First-principles data

Calculations on the (110) surface of NbMoN (P4/nmm) (8.7 Å film) with DFT-PBEsol yield a work function of 3.93 eV.
Calculations on a neutral Se vacancy in a sheet of La2SeSTe4 (32-atom cell) with DFT-PBEsol (remark: doubtful) yield a work function of 4.50 eV.
With DFT-PBEsol, we obtain for the (100) facet of TaWMo (No. 42) (7.9 Å film) a work function of 4.17 eV.
Calculations on the (001) facet of AuAg (No. 51) (20.0 Å film) with DFT-r2SCAN yield a work function of 4.92 eV.
With DFT-PBEsol, we obtain for the (001) facet of IrBiP (No. 14) (5.9 Å film) a work function of 4.50 eV.
Calculations on the (100) facet of Zr2CSi (No. 31) (8.0 Å film) with DFT-r2SCAN yield a work function of 2.94 eV.
With HSE12s, we obtain for the (11-20) surface of HfZrBiSb (P-3m1) (4.1 Å film) a work function of 4.47 eV.
Calculations on the (110) facet of TaVWSi6 (No. 42) (7.9 Å film) with DFT-r2SCAN yield a work function of 4.80 eV.
With DFT-PBEsol, we obtain for a sheet of KOsOCl4 a work function of 6.64 eV.
Calculations on the (11-20) facet of HfZrPd4In2 (No. 187) (11.2 Å film) with DFT-HSE06 yield a work function of 4.29 eV.
With DFT-r2SCAN, we obtain for a (0001) film of MgAg3 (about 7 Å thick, with Cu for the outermost Ag) a work function of 3.99 eV.
Calculations on the (101) facet of CaLa2Cu2O6 (No. 139) (11.1 Å film) with r²SCAN+D3(BJ) yield a work function of 4.27 eV.
With DFT-PBEsol, we obtain for the (110) facet of HfNbMnCo (No. 216) (4.3 Å film) a work function of 4.11 eV.
Calculations on a (100)-oriented film of CaZnAl (about 9 Å thick (on the ordered crystal's own axes), with In for the outermost Al) with BEEF-vdW yield a work function of 3.88 eV.
With r²SCAN+rVV10, we obtain for the (11-20) facet of CrRu3 (No. 187) (5.3 Å film) a work function of 4.57 eV.
With DFT-r2SCAN, we obtain for the (110) facet of Zr2ZnIn (No. 47) (9.9 Å film) a work function of 4.19 eV.
Calculations on the (001) surface of Fe2Al (I41/amd) (5.6 Å film) with DFT-HSE06 (remark: doubtful) yield a work function of 4.39 eV.
With HSE06+D3(BJ), we obtain for a nanosheet of NbMoS3Se (No. 6) (2 layers) (remark: doubtful) a work function of 6.08 eV.
With N12, we obtain for the (11-20) facet of LuCuSi (No. 194) (6.1 Å film) a work function of 4.04 eV.
Calculations on the (100) facet of La2YSb2 (No. 127) (12.5 Å film) with DFT-r2SCAN yield a work function of 3.24 eV.
With DFT-PBEsol, we obtain for the (10-10) surface of Sc3Rh2PdGa3 (P-62m) (6.2 Å film) a work function of 3.64 eV.
Calculations on a (001)-oriented film of Ba2Sr2Zn (about 13 Å thick (on the ordered crystal's own axes)) with DFT (LDA) yield a work function of 2.76 eV.
Calculations on the (101) surface of AgAl3 (P4/nmm) (11.3 Å film) with r²SCAN+SOC yield a work function of 4.27 eV.
Calculations on the (100) facet of RuCoSi2 (No. 4) (9.1 Å film) with DFT-r2SCAN (remark: doubtful) yield a work function of 4.44 eV.